Simulation summary

BEEF-vdW gives Hg2SnGeAs3P [P1] a ΔH_mix relative to Hg2SnGeAs4 (I-4) and Hg2SnGeP4 (I-4) of 2.769 meV per atom. PBEsol predicts that Hg2SnGeAs2P2 [C2] has a ΔH_mix relative to Hg2SnGeAs4 (I-4) and Hg2SnGeP4 (I-4) of 5.469 meV per atom.